* HgMnSSe [P3m1], cell parameters taken from HgZnSSe: DFT-PBEsol nearest-neighbor distance averaged over all atoms 2.411 Å, mean bond length between the Mn site and its 4 nearest neighbours 2.443 Å
* 6H-zinc(II) sulfide: AM05 calculated min. direct gap 2.470 eV; vs experiment: band gap = 3.84 eV (6H)
* HfZrNb₂O₈ [P4̄m2], +2% biaxial strain in (001), no Poisson relaxation: DFT-PBE (remark: doubtful: the average over energy may be far from the value at the Fermi level itself, and can even change the other way) near-Fermi-level density of states (DOS, window half-width ≈ 0.4 eV) 0.505 states/eV per atom
* Sr₂HfRuO₆ [I4/m], -1.2% strain applied along the [110] axis: SevenNet-l3i5 (machine-learned potential) average volume per atom 13.1 Å³/atom